Calculated properties

When HfTaV$_{4}$ (space group R$\bar{3}$m) (-3% equibiaxial strain in (11$\bar{2}$0)) is calculated with PET-MAD-S 1.6 (machine-learned potential), the elastic strain energy is 18.42 meV/atom and the average in-plane normal stress (+ tensile, − compressive) is -6.511 GPa.

When Al$_{13}$Cr$_{4}$Ga$_{4}$ (space group F$\bar{4}$3m) is calculated with DFT (PBE), the lattice constant a is 11.09 Å.

When LaY4N5 (space group R-3m) is calculated with DFT (PBE), the bulk modulus B is 150 GPa.

When ordered Hf$_{0.5}$Zr$_{0.5}$Se$_{2}$ (space group Cmmm) is calculated with PET-OMat-S (machine-learned potential), the cell volume per atom is 26.7 Å³/atom.

We ran DFT (PBE) on magnesite (magnesium carbonate) (space group R$\bar{3}$c) and found that its static dielectric constant ε$_{0}$ is 7.0. When MgCO3 (R-3c) is measured, the static permittivity is 8.1 (291 K, at 200 kHz).

When MoReS$_{3}$Se (space group Pmm2) (-1.6% equibiaxial strain in (010)) is calculated with rev-vdW-DF2, the distance from Se to its farthest first-shell neighbor is 2.547 Å and the ε$_{zz}$ (z normal to the (010) plane) is 1.105 %.

We ran DFT (PBE) on TiTaRu2 (space group P4/mmm) (on the lattice of TiWRu2) and found that its average nearest-neighbour interatomic distance is 2.656 Å and its mean Ta-site bond distance (CN = 14) is 2.895 Å.

We ran DFT (PBEsol) on SeTe$_{11}$ (space group C2) (-2% equibiaxial strain in (001)) and found that its cell volume per atom is 31.1 Å³/atom.